Computed values

TaHfV$_2$N$_4$ (Pmm2), in the unit cell of TaNbV$_2$N$_4$
functional: HSE12s
DOS near E$_F$ (about ±0.2 eV): 0.373 states/eV per atom

Hf$_2$Ge (I4/mcm), uniaxial [110] strain of +1%
functional: PBEsol
DOS near E$_F$ (about ±0.2 eV): 0.382 states/eV per atom
E$_{strain}$: 1.279 meV atom⁻¹
uniaxial stress (tension positive): 2.135 GPa

Ag2CuAl3 (P3m1)
functional: WC
DOS near E$_F$ (about ±0.2 eV): 0.288 states/eV per atom

TlIrTe$_2$ (P$\bar{3}$m1), in the unit cell of KIrTe$_2$
functional: PBEsol
DOS near E$_F$ (about ±0.2 eV): 0.277 states/eV per atom
average Fermi velocity: 4.429 10⁵ m/s

Sr4ZnIn (P4/mmm), +2.4% uniaxial strain along [001]
functional: r2SCAN
DOS near E$_F$ (about ±0.2 eV): 0.789 states/eV per atom
E$_{strain}$: 1.890 meV atom⁻¹
uniaxial stress (tension positive): 0.563 GPa

CoB (Pnma), +1.6% equibiaxial strain in (001), other strain components zero
functional: HISS
DOS near E$_F$ (about ±0.2 eV): 0.058 states/eV per atom
E$_{strain}$: 9.072 meV atom⁻¹
average in-plane normal stress (+ tensile, − compressive): 11.88 GPa

Ba$_2$NbS$_2$Se$_2$ (I4/mmm)
functional: r2SCAN
DOS near E$_F$ (about ±0.2 eV): 0.535 states/eV per atom

LaPtGe$_2$Si (I4mm)
functional: r2SCAN+SOC
DOS near E$_F$ (about ±0.2 eV): 0.253 states/eV per atom

Be5Hf (P6/mmm)
functional: rMS-RPBEl
DOS near E$_F$ (about ±0.2 eV): 0.249 states/eV per atom

SrLaAg$_2$Bi$_2$ (P$\bar{3}$m1)
functional: LDA
DOS near E$_F$ (about ±0.2 eV): 0.428 states/eV per atom

ordered InAs$_{0.25}$P$_{0.75}$ (Pm$\bar{3}$m), uniaxial [110] strain of +2%
functional: OFR2
DOS near E$_F$ (about ±0.2 eV): 0.576 states/eV per atom
E$_{strain}$: 2.047 meV atom⁻¹
uniaxial stress (tension positive): 1.683 GPa

BaCaZnCd (F$\bar{4}$3m)
functional: vdW-DF-cx
DOS near E$_F$ (about ±0.2 eV): 0.781 states/eV per atom
average Fermi velocity: 4.044 10⁵ m/s